{"formula": "LaY2CuO6", "sg": "Pm", "xc": "DFT-r2SCAN", "remark": "doubtful: the cell and its end members may not have kept one structure", "mixing enthalpy with respect to P2/m La3CuO6 and P2/m Y3CuO6 [meV per atom]": 29.90}